Calculated properties

DFT-LDA run on Ba₂SrCo₃O₆ (C2) finished: mean distance from Ba to its 14 nearest neighbours = 2.990 Å, mean distance from Sr to its 14 nearest neighbours = 2.942 Å